Simulation summary

According to DFT-HSE06, a neutral Vac_As center (site 2 of 2) in GaInAs₂ in C222 (24 atoms/cell) has a calculated widest gap near the Fermi level of 1.009 eV and a calculated gap between filled and empty levels of 0.000 eV. In the lab, Ga0.5In0.5As (alloy) shows a band gap of 0.8 eV (polycrystal, 100 K, direct, n = 5e16 to 2.5e18 cm-3, photoconductivity).

According to DFT-r2SCAN, a neutral Rh vacancy (site 2 of 3) in Y6Rh5Pd in Cmmm (36-atom cell, from the pure elements) has a formation energy of 1.63 eV.

At the DFT-r2SCAN level, V2CrMo3Mn6 in I4mm (remark: doubtful: the cells may be in different spin or electronic states, so their differences needn't come from the stated change) shows a volume of 12.3 Å³ per atom.

According to DFT-PBEsol, the MgSrGe₃(001) surface in Cmcm (6.1 Å thick layer) has a mean distance to the nearest neighbour of 2.775 Å, a distance between the film's outermost nuclei of 4.543 Å and a shortest distance between two atoms of 2.496 Å.

At the DFT (LDA) level, PdTa₃ in Cmmm (remark: doubtful: it includes the strain energy of another functional's geometry) shows a formation energy of -0.15 eV per atom.

According to r2SCAN+rVV10, a Pb_In center (site 2 of 2) in AlGaIn₄N₆ in R3 (1 out of 8) has a substitution energy of 2.01 eV.

According to WC, a Sb_P center (next to 1 Al and 3 Ga) in Al₂GaPAs₂ in P3m1 (1 out of 8) has a calculated widest gap near the Fermi level of 1.001 eV and a calculated gap between filled and empty levels of 1.001 eV.

According to DFT-r2SCAN, a neutral Ga vacancy in BaPt2Ga2 in I4/mmm (25-atom cell) has a mean outward shift of the defect site's first shell of neighbours of 0.171 Å and a largest shift of a host atom of 0.186 Å.

At the SCAN level, a (001)-oriented surface of Mg₂C₃ (magnesium sesquicarbide) in Pnnm (7.4 Å thick layer) (remark: doubtful: it includes the strain energy of another functional's geometry) shows a surface energy of 1.16 J/m².

At the DFT-PBEsol level, La₆NSe₃S₂ in C2/m shows a density of states within about 0.4 eV of the Fermi level of 0.444 states/eV per atom.

According to HISS, the (111) surface of Sr2Rh in Fm-3m (8.3 Å film) (remark: doubtful: it includes the strain energy of another functional's geometry) has a surface energy of 0.38 J/m².

According to r2SCAN+D3(BJ), an As_Te center in Ga₂TeSe in P6̄m2 (1 out of 8) (remark: doubtful: the moment doesn't fit the electron count, so bands are partly filled on this k-mesh) has a net spin moment of the cell of 0.556 μB and a largest spin moment on one atom of 0.053 μB.